Task: estimate the ωB97M-V/C-PCM//B3LYP-D4 result for the aqueous cleavage of the Si-O bond of Si(OSiH3)2(O⁻)-OSiH3 (a cluster model of SiO2 in an alkali) by water (helped by H3PO4) (3 additional explicit water molecules, 1 M etchant, associative mechanism) (remark: this method missed its lab check; in ωB97M-V/SMD it lies below a neighboring minimum, so is no barrier from that side).
Answer: relative Gibbs energy of TS1 (Si-O formation, 25 °C, separated reactants taken as zero) -18.7 kJ/mol and G_rel of the 3rd TS (H transfer, T = 25 °C, zero at separated reactants) -19.2 kJ/mol

Q: What does PBEsol ΔSCF on r2SCAN geometries give for a boron–chlorine defect pair (B_{Si}–Cl_{C}) in 4H-silicon carbide (4H polytype, charge +2, on the Si site with 4 C at 1.88 to 1.89 Å and the C site with 4 Si at 1.88 to 1.90 Å, atom: B with 3 C at 1.64 to 1.65 Å, part of the defect) (remark: such values missed their lab check, which had only other elements)?
A: The B 1s BE shift referenced to the boron-on-silicon defect with charge -1 is 1.68 eV.

Q: What does LAK on r2SCAN geometries give for an O atom (bonded to 4 In; to 3 In without the defect; 3.97 Å from the defect) at interstitial H (charge -1; as H on metal; nearest metals Ga at 1.5 Å, In at 2.3 Å, Ga at 3.4 Å, Ga at 3.7 Å and Zn at 3.8 Å) in amorphous In-Ga-Zn-O (In:Ga:Zn = 3:2:1) (remark: such values missed their lab check; a learned potential made the glass; usually not the lowest form at this charge; includes a lasting rearrangement of the glass; the sign means little, as η is near 1)?
A: The ¹⁷O quadrupolar coupling constant C_Q is -2.34 MHz.

Task: estimate the HSE06 ΔSCF on r2SCAN+rVV10 geometries result for an O atom (in ClMoO2; bonded to Mo) of the adsorbed product of the step N-H* + MoO2Cl2 → N-MoO2Cl* + HCl on aminated monoclinic HfO2(001), with 3.8 bridging NH2 and 3.8 bridging OH per nm² (coverage 0.95 per nm²) (remark: its lab check passed, but had no case like this; the surface is metastable, as it has a lower form; the product may have lower forms).
Answer: ΔBE(O 1s) vs. the substrate peak 0.76 eV

Task: estimate the binary-encounter-Bethe (BEB) theory on G0W0 levels//ωB97X-D3(BJ) result for gaseous TiH(vinyl)3 (name: hydridotrivinyltitanium) (remark: not checked against measurements).
Answer: total electron-impact ionization cross section at the peak 21.2 Å² and electron ionization (EI) cross-section peak energy 70 eV

Q: What does r²SCAN give for hafnium nitride (space group Fm3̄m, #225) (under [111] uniaxial tensile stress)?
A: The σ_true at 1% tensile strain is 3.44 GPa, the σ_true at 2.5% tensile strain is 8.46 GPa, the σ_true at 5% tensile strain is 16.3 GPa, the σ_true at 7.5% tensile strain is 24.1 GPa, the σ_true at 10% tensile strain is 32.0 GPa and the σ_true at 12.5% tensile strain is 39.9 GPa.

Task: estimate the r²SCAN result for H interstitial at the 90° Shockley partial dislocation in silicon (space group Fd3̄m, #227) (Burgers vector 1/6⟨112⟩, line along ⟨110⟩, glide plane (111), core structure: glide set, with the single-period reconstruction, one defect per 15.4 Å of line).
Answer: nearest-neighbour distance of H in the bulk, charge state +1 1.59 angstrom and q_Löwdin(H), bulk, defect charge +1 -0.11 e

Task: estimate the ωB97X-D3(BJ) result for the gas-phase reaction of TaI₅ with Al(N(CH₃)₂)3 giving Ta(N(CH₃)₂)I4 and Al(N(CH₃)₂)2I by ligand exchange.
Answer: Ta-N distance (new bond, first product) 1.90 angstrom, BO_Mayer(Ta–N) of the new bond in product 1 1.38, Hirshfeld charge q(Ta) in the first product 0.45 e, length of the new aluminum–iodine bond in the second reaction product 2.46 angstrom, BO_Mayer(Al–I) of the new bond in product 2 1.13 and net charge on Al in the second product from Hirshfeld population analysis 0.52 e

Task: estimate the PBEsol ΔSCF on HSE06 geometries result for a Hf atom (bonded to 6 O at 1.96 to 2.62 Å; 4.6 Å from the defect's centre; 1.7 Å into the amorphous Hf0.5Zr0.5O2 from the interface) at interstitial H (charge +1; 1.7 Å into the amorphous SiO2 from the interface) in a stack of amorphous SiO₂ with an amorphous Hf₀.₅Zr₀.₅O₂ overlayer (remark: atoms' shifts narrowly missed their lab check; one small model of the interface; the frozen core made Hf's shifts 21% too large in test molecules).
Answer: Hf 4f CLS vs. mean BE inside defect-free a-Hf₀.₅Zr₀.₅O₂ 0.33 eV, Hf 4f ΔBE (initial-state part, ref. mean BE inside a-Hf₀.₅Zr₀.₅O₂ without the defect) 0.18 eV and ΔBE(Hf 4f), final-state component, w.r.t. avg. BE inside defect-free a-Hf₀.₅Zr₀.₅O₂ 0.15 eV

Q: What does r2SCAN-D4/SMD//B3LYP-D4 give for hydrolytic Mo–N bond scission by H2O in aqueous solution (oxidised molybdenum nitride surface modelled as a MoO₂(OH)-NHMoO₂OH cluster) (hydrolysis in pure water, 3 additional explicit water molecules) (remark: this method missed its lab check; the metal has fewer neighbors than in many solids, so may react far more easily than its film; the metal may hold too few waters; ωB97M-V's barriers on metals are below measured ones; forms with a further bridge, which can be much lower, were left out)?
A: The ΔG‡ at 25 °C (maximum rise in G from the reactants or any prior minimum) is 6.9 kJ/mol and the decadic logarithm of the Eyring–Polanyi rate per bond in s⁻¹ at 25 °C in neat water is 11.6.

Q: What does r²SCAN give for an O atom (bonded to 3 Ga; 2.46 Å from the defect) at an O vacancy (charge 0; the missing O was bonded to 3 Ga; nearest metals Ga at 1.9 Å, Ga at 2.2 Å, Ga at 2.4 Å, Ga at 2.6 Å and Ga at 3.9 Å) in amorphous In-Ga oxide (In:Ga = 1:5) (remark: such values missed their lab check; a learned potential made the glass)?
A: The ¹⁷O quadrupolar coupling constant C_Q is 4.83 MHz and the quadrupolar asymmetry is 0.30.

Q: What does RPBE//r2SCAN+rVV10 give for the reaction ZnEt* → Zn* + Et* (further dissociation; following ZnEt2 → ZnEt* + Et*; the grafted Zn is bonded to three Ta of the surface) on clean tantalum (110) surface (periodic surface cell, 1.23 nm²) (remark: not checked against measurements)?
A: The activation energy is 0.81 eV and the reverse activation barrier E_a(rev) is 0.47 eV.

Task: estimate the r²SCAN result for Niᵢ migration in zinc-blende ZnS (path: the lowest for long-range travel, charge 0) (remark: not checked against measurements).
Answer: lowest eigenvalue of the saddle-point elastic dipole tensor relative to the orientation-averaged ground state (positive for lattice expansion) -1.9 eV, ΔP_2 (ΔP_1 ≤ ΔP_2 ≤ ΔP_3), principal values of the saddle-point elastic dipole minus the orientation-averaged ground-state dipole, positive = expansive -1.8 eV and highest principal value of the activation elastic dipole tensor (saddle point minus orientation-averaged ground state, positive for expansion) 4.3 eV

Q: What does HSE06 give for a hafnium–titanium defect pair (Hf_{Al}–Ti_{Al}) in aluminum nitride (charge +1, spin 1/2, about Cs symmetry, nucleus: Al with 4 N at 1.88 to 1.93 Å, 2.99 Å from the atom with the most spin) (remark: the isotropic part lacks core polarization)?
A: The ²⁷Al Fermi contact coupling A_iso is 23.2 MHz and the axial part b of the aluminum-27 hyperfine interaction (A∥ = A_iso + 2b) is 1.08 MHz.

Q: What does PBE0-D3(BJ)/SMD//B3LYP-D4 give for the aqueous cleavage of the Si-N bond of Si(NH₂)₃-N(SiH₃)₂ (a cluster model of silicon nitride) by H₂O₂ with its O-O bond intact (3 additional explicit water molecules, 1 M etchant, associative mechanism) (remark: this method missed its lab check)?
A: The ΔG(INT3, adduct) vs. separated reactants at 25 °C is -16.4 kJ/mol and the Gibbs free energy of the product complex relative to the separated reactants at 25 °C is -22.8 kJ/mol.

Q: What does harmonic transition-state theory on r2SCAN+rVV10//rev-vdW-DF2 give for bond cleavage in N₂O* yielding NO* and N* on the (110) facet of Mo after preadsorption of 2.3 C5H4Et per nm² (cell cross-section 1.75 nm^2) (remark: the same calculation in rev-vdW-DF2 missed its lab check on clean surfaces' barriers)?
A: The log10 of the reverse rate coefficient in s⁻¹ per surface site at 300 °C, for unit coverages of the reacting species is -7.9 and the base-10 logarithm of the reaction probability per incident gas molecule at 300 °C, if not blocked by the layer is 0.0.